Simulation summary

HSE06+BSE run on β-BeO, under uniaxial strain of +4.5% in the [100] direction, other dimensions fixed finished: E_b (lowest direct exciton) = 0.709 eV, E_opt (first bright exciton) = 8.103 eV, refractive index n at 589 nm with electron-hole interaction = 1.759; vs measured: unstrained BeO (wurtzite, P63mc): exciton binding energy = 175 meV, refractive index = 1.73 (at 589 nm, 293 K)
rVV10 run on LuScTe₂BrCl (Pmm2), -1.5% equibiaxial strain in (001) finished: lowest optical phonon frequency at Γ (imaginary shown as negative) = 43.80 1/cm
vdW-DF3-opt1 run on BaAuZn₂Sn (I4mm) finished: calculated band gap = 0.00 eV
DFT (r2SCAN) run on BeCu2SiTe4 (I-42m) finished: directional harmonic mean hole mass ⟨1/m_h*⟩⁻¹ = 0.219 m₀